Calculated properties

When a surface Si atom (bonded to 2 O and C, and to O of the adsorbate; 1.8 Å below the adsorbate-free surface's top heavy atom) beside reacted benzaldehyde (turned into C8H9O (with CH3 from the slab, on Si)) on amorphous SiO2 with 4.1 Si-CH3 groups/nm² (coverage 0.69 per nm²) is calculated with r²SCAN+rVV10 (remark: one small patch, and a learned potential made the glass; other products may be lower), the length of the shortest silicon–oxygen bond is 1.63 Å, the maximum Si–O bond length is 1.64 Å, the silicon–carbon bond length is 1.84 Å and the length of the Si-O bond to the adsorbed species is 1.62 Å.